DFT results

r²SCAN+rVV10 with HSE06 band edges predicts that the TiW (110) [bcc (110)]/MgAs4 (100) interface (remark: this method failed a lab check: a barrier's change between two metals on one substrate) has a ΦBn of 1.00 eV and a ΦBp of 0.40 eV.

r²SCAN with hybrid band edges gives the P0.6Ti0.4O2.3/GaN heterojunction (remark: a learned potential made the glass; this method failed a lab check: barrier for electrons) a conduction band discontinuity (P0.6Ti0.4O2.3 minus GaN) of 1.825 eV.

r²SCAN+rVV10 with HSE06 band edges predicts that the Nb (110)/CuGaO2 (01-12) interface (remark: this method failed a lab check: a barrier's change between two metals on one substrate) has a ΦBn of 0.85 eV and a ΦBp of 1.59 eV.

r²SCAN+rVV10 with HSE06 band edges gives P-3m1 PtSe2(0001) on P-3m1 SrMg2As2(0001) (remark: this method failed a lab check: a barrier's change between two metals on one substrate) a ΦBn of 1.70 eV and a ΦBp of 0.16 eV.